Q: What does r²SCAN give for TaCr$_3$Cu$_2$S$_8$ (Pmna, No. 53)?
A: The EFG tensor eigenvalue V$_{zz}$ for Cu is -1.85 ×10²¹ V/m², the asymmetry parameter of the electric field gradient at Cu is 0.19, the Cu quadrupolar coupling magnitude is 9.84 MHz, the highest zero-field quadrupole resonance frequency of the Cu nuclei is 4.95 MHz, the EFG tensor eigenvalue V$_{zz}$ for Ta is -2.92 ×10²¹ V/m² and the asymmetry parameter of the electric field gradient at Ta is 0.87.

Task: estimate the r²SCAN result for ZrPd4As2 (P42/mnm).
Answer: EFG tensor eigenvalue V$_{zz}$ for Zr -10.2 ×10²¹ V/m², asymmetry parameter of the electric field gradient at Zr 0.37, Zr quadrupolar coupling magnitude 43.4 MHz, highest zero-field quadrupole resonance frequency of the Zr nuclei 12.7 MHz, EFG tensor eigenvalue V$_{zz}$ for As -5.88 ×10²¹ V/m² and asymmetry parameter of the electric field gradient at As 0.14

Task: estimate the r²SCAN result for ScCuIn2 (Cmcm).
Answer: EFG tensor eigenvalue V$_{zz}$ for Sc 0.63 ×10²¹ V/m², asymmetry parameter of the electric field gradient at Sc 0.87, Sc quadrupolar coupling magnitude 3.35 MHz, highest zero-field quadrupole resonance frequency of the Sc nuclei 0.659 MHz, EFG tensor eigenvalue V$_{zz}$ for Cu 1.90 ×10²¹ V/m² and asymmetry parameter of the electric field gradient at Cu 0.71

Task: estimate the r²SCAN result for K2Sc2P2O (I4/mmm).
Answer: EFG tensor eigenvalue V$_{zz}$ for K 0.135 ×10²¹ V/m², asymmetry parameter of the electric field gradient at K 0.00, K quadrupolar coupling magnitude 0.197 MHz, highest zero-field quadrupole resonance frequency of the K nuclei 0.099 MHz, EFG tensor eigenvalue V$_{zz}$ for Sc 2.90 ×10²¹ V/m² and asymmetry parameter of the electric field gradient at Sc 0.78